At the HSE level, Ba_Mg in cubic double perovskite barium magnesium tungstate shows a (2+/0) CTL above the VBM of 1.29 eV and a (2+/0) CTL below the CBM of 3.03 eV.
At the r²SCAN+rVV10 with HSE06 band edges level, interstitial O in Pb2Ti3O8 [C2/m] (in the growth that favours it most) (remark: further charges may be stable) shows a formation energy in the 0 charge state with the Fermi level at the valence band maximum of 2.07 eV and a formation energy in the -2 charge state with the Fermi level at the valence band maximum of 3.71 eV.
According to r²SCAN, a self-trapped electron in Ca3Ga2P4 [C2/c] (remark: no self-trapped carrier was found) has an E_trap of 0.00 eV.
According to r²SCAN, a cesium tetrafluoroantimonate(110) slab [Pbam, No. 55] (top layer Cs, then F) has an outward displacement of the outermost Cs atoms relative to the slab centre of -0.29 Å.